RhPdTe₂ (P3̄m1) / r2SCAN+rVV10 / formation energy from the elements -0.4 eV per atom
BiLaRa₂O₆ (C2/m) / r2SCANh / volume 17 Å³ per atom
InSb (P4₂/mnm) / r²SCAN / formation energy from the elements -0.2 eV per atom; vs experiment: InSb (cubic, F-43m): formation enthalpy = -30.5 kJ/mol (298 K)
zinc-blende ZnSe / DD-r2SCANH with spin-orbit coupling / calculated VBM–CBM gap 2.7 eV; vs experiment: band gap = 2.6 eV (cubic)
Ni₆WMg (P4/mmm) / r²SCAN / crystal density 10.01 g/cm^3 / cohesive energy 4.79 eV per atom / DOS(EF) 0.171 per eV per atom
CrAgNaO₄ (I4̄) / PBE / formation energy from the elements -1.5 eV per atom
Rh₄AsTe₇ (R3) / optB86b-vdW / formation energy from the elements -0.4 eV per atom
MnO₃H₂ (P1) / r2SCAN+U / formation energy from the elements -1.4 eV per atom
Rh₂Fe₄Mn (I4/mmm) / r²SCAN / volume 13 Å³ per atom
GaZn₄AsS₄ (I4̄) / r²SCAN / crystal density 4.36 g/cm^3 / formation energy with respect to competing phases 100 meV per atom / cohesive energy 3.12 eV per atom
Tl2AgVS4 (Fddd) / r2SCAN+rVV10 / volume 25 Å³ per atom
NpNa₂F₆ (Immm) / r²SCAN / formation energy from the elements -3.6 eV per atom
Al₂Zn₂Ca (I4/mmm) / r²SCAN / magnetic moment 0.0 Bohr magnetons per atom
1T-ZrS₂ (P3̄m1) / HSE06 / calculated VBM–CBM gap 1.7 eV; vs experiment: band gap = 1.82 eV
Rb4PdC16Cl6 (Pm) / r2SCAN+rVV10 / crystal density 2.88 g/cm^3 / formation energy with respect to competing phases 22 meV per atom / cohesive energy 5.90 eV per atom / DOS(EF) 0.00 per eV per atom
B8 MgTe / PBE / calculated VBM–CBM gap 0.8 eV; vs experiment: MgTe (phase not stated): band gap = 3.49 eV
TlNO₂ (Cmc2₁) / PBEsol / magnetic moment 0.0 Bohr magnetons per atom
NaBe2(BO3)F2 (R32) / r2SCAN+rVV10 / shear modulus 47 GPa / elastic modulus (E) 112 GPa
BiTh2ON (Cccm) / r2SCANh / calculated direct band gap 1.10 eV / crystal density 10.76 g/cm^3 / formation energy with respect to competing phases -81 meV per atom
rutile FeF₂ (P4₂/mnm) / HSE06 / decrease in HSE06 Eg on switching to the FM configuration 0.28 eV / FM-state bandgap (HSE06) 3.34 eV
CaNbF7 (Imma) / HSE06 / formation energy from the elements -3.5 eV per atom
BaCsAs₂P₅ (P2₁/m) / HSE06 / calculated VBM–CBM gap 1.8 eV
Ti₄Cd₂N₃ (P3̄m1) / r²SCAN / formation energy with respect to competing phases 20 meV per atom / DOS(EF) 0.55 per eV per atom
Th3Ir3Pd2 (Cmcm) / PBE / formation energy from the elements -0.9 eV per atom